DFT results

* Au3In4Sb2 [#71], (100) surface, slab thickness = 9.3 Å: optB88-vdW (remark: doubtful: it includes the strain energy of another functional's geometry) surface energy σ 0.57 J m⁻²
* Ru2Co3, (100)-oriented film, film thickness ~11 Å, {211}-oriented with respect to the parent cubic axes, Ag in place of the outermost Ru: HISS magnetic moment per atom 1.60 μB/atom
* Ag2InBSe4 [#82]: r²SCAN average electron effective mass 0.11 m_0
* MgZrRhCu [#216], Vac_Mg^0, relative to the pure elements, supercell of 32 atoms: PET-OMat-S (machine-learned potential) defect formation enthalpy ΔHf 2.25 eV
* Fe2Co2PtNi [#164]: EAM (force field) (remark: without LO-TO splitting) top zone-centre optical mode 296 1/cm
* Ti3Nb3C2As2 [#8]: mBEEF DOS within ~0.4 eV of EF 0.468 states/eV per atom
* Pd3Ni2 [#15], (010) surface, slab thickness = 13.1 Å: r²SCAN magnetic moment per atom 0.55 μB/atom
* In [#139], Ni_In, site fraction 1/32: PBEsol (remark: doubtful: a label or description may not fit the structure that was computed) average distance from the impurity site to the 12 nearest atoms 3.263 Å
* HfZr2NbZn8 [#8], Vac_Zr^0 (next to 1 Nb, 12 Zn and 3 Zr), 36-atom supercell: r2SCAN+SOC DOS within ~0.4 eV of EF 0.755 states/eV per atom
* Sc3O [#182]: HSE06 (remark: doubtful: it includes the strain energy of another functional's geometry) E_f -1.50 eV/atom
* Cd3Zn2Se2Te3 [#44], (100) surface, slab thickness = 4.3 Å: PBEsol+D3(BJ) (remark: doubtful: it includes the strain energy of another functional's geometry) surface energy σ 0.44 J m⁻²
* Fe2HfSi2 [#57], (010) surface, slab thickness = 13.9 Å: SevenNet-l3i5 (machine-learned potential) surface energy σ 2.28 J m⁻²
* PtAg2Cu3 [#160], (11-20) surface, slab thickness = 8.1 Å: r²SCAN WF 4.41 eV
* CaAuInGa [#12], (100) surface, slab thickness = 10.4 Å: SOGGA computed energy band gap 0.00 eV
* Sr2MnO3F [#129], (100) surface, slab thickness = 3.8 Å: optB88-vdW (remark: not the ground state) magnetic moment per atom 0.57 μB/atom
* LaIrAl2 [R3m], Ni substituting for Ir, 1 in 16: r²SCAN DOS within ~0.4 eV of EF 0.645 states/eV per atom